At the transition-state theory on optB88-vdW//r²SCAN+rVV10 level, the reaction O-[C4H12NSi]* + Ru(EtCp)(dmpd) → O-Ru(EtCp)* + [C4H12NSi]dmpd (Ru(EtCp)(dmpd) = (2,4-dimethylpentadienyl)(ethylcyclopentadienyl)ruthenium) at a full inhibitor layer of bis(dimethylamino)dimethylsilane (bound by SiMe2(NMe2)2 + H* → SiC4H12N* + C2H7N; 2.1 per nm²) on amorphous SiO₂ surface with an OH density of 4.1 nm⁻² (1.45 nm² surface unit cell, gas-phase pressure of 10 Pa) (remark: not checked against measurements; from a constrained structure, not a true saddle; one patch of a glass that a learned potential made; the final products' energy is unknown; the slab has a lower form; with estimated vibrations) shows a log10 of the net rate per site in s⁻¹, ignoring competing reactions (150 °C) of -36.6, a log10 of the net rate per site in s⁻¹, ignoring competing reactions (250 °C) of -29.9 and a log10 of the net rate per site in s⁻¹, ignoring competing reactions (350 °C) of -25.3.